Computed values

Crystal, Space group, Theory, Remark, Result
Sr2AlGeAs, P2_1/m, r2SCAN+rVV10, -, effective mass of electrons 0.48 mₑ
kappa-phase Zr9Mo4Ni, -, r2SCAN, -, n(Zr 4d) per atom summed over filled states 3.0; occupied Zr 4d band center relative to the Fermi level -1.59 eV; n(Mo 4d) per atom summed over filled states 5.3; occupied Mo 4d band center relative to the Fermi level -2.04 eV; n(Ni 3d) per atom summed over filled states 8.8; occupied Ni 3d band center relative to the Fermi level -2.55 eV
FeGa2TeO8, Cmmm, r2SCAN+U, -, ⟨V_Bader⟩(Fe) 7.2 Å3; ⟨V_Bader⟩(Ga) 6.9 Å3; ⟨V_Bader⟩(Te) 8.3 Å3; ⟨V_Bader⟩(O) 11.8 Å3
Mg3Ag2Ga4Al2, P-3m1, r2SCAN, -, second-order elastic constant C11 124 GPa; second-order elastic constant C12 68.1 GPa; second-order elastic constant C13 30.3 GPa; second-order elastic constant C33 121 GPa; second-order elastic constant C44 24.7 GPa; second-order elastic constant C14 2.9 GPa
MnPd6Zn, P4/mmm, r2SCAN, "metallic, and in good metals electrons carry most of the heat", bulk-to-shear modulus ratio 3.32; longitudinal sound velocity vL 4.66 km/s; transverse sound velocity 2.16 km/s; average elastic wave velocity vm 2.43 km/s; ΘD 296 K; minimum lattice contribution to the thermal conductivity 0.83 W/m·K
CuGaSnSe4, I-4, r2SCAN+rVV10, -, minimum copper–selenium bond distance d_min 2.41 Å; minimum gallium–selenium bond distance d_min 2.42 Å; minimum tin–selenium bond distance d_min 2.56 Å
Ba4PI2Br, P2/m, r2SCAN+rVV10, -, unscreened Drude plasma frequency ħω_p 2.79 eV; smallest principal value of unscreened ħω_p 2.59 eV; energy of the lowest plasmon mode 1.69 eV; extent of the optically clear region above the plasmon energy 0.62 eV; αs (opaque sample) 62 %; visible light transmission (VLT) through a 10 nm film 86 %
Pd8Zn2P, P4/mmm, r2SCAN, -, imaginary part of the interband dielectric function at 3 eV 12; imaginary part of the interband dielectric function at 5 eV 5.2
La4FeAu, C2/c, r2SCAN, -, ħω_p 1.80 eV; RMS Fermi velocity 2.04 ×10⁵ m/s; resistivity–mean free path product (ρλ) 33.1 ×10⁻¹⁶ Ω m²; minimum plasma frequency 1.65 eV; max. plasma freq. 1.91 eV; resistivity scaling figure of merit ρλ for the best axis 29.5 ×10⁻¹⁶ Ω m²
BiP4O12, C2/c, r2SCAN, -, n(O 2p) per atom summed over filled states 5.0; O 2p-band center vs. VBM (occupied states) -3.08 eV
NaCd6F12, R-3, r2SCAN, -, principal EFG component Vzz at the Na site 1.30 ×10²¹ V/m²; Na quadrupolar asymmetry parameter ηQ 0.00; abs(CQ) for Na 3.26 MHz; highest ν_NQR(Na) 1.63 MHz; principal EFG component Vzz at the Cd site 2.44 ×10²¹ V/m²; Cd quadrupolar asymmetry parameter ηQ 0.72
In2GaI3, Immm, r2SCAN+rVV10, -, mean Bader charge on indium atoms 0.62 e; mean Bader charge on gallium atoms 0.56 e; mean Bader charge on iodine atoms -0.60 e